When columbite CaNb2O6 (at a temperature of 600 K) is calculated with DFT (r2SCAN), the κ_L along a is 2.0 W m-1 K-1, the b-axis lattice thermal conductivity is 1.8 W m-1 K-1 and the lattice thermal conductivity along the c axis is 3.3 W m-1 K-1.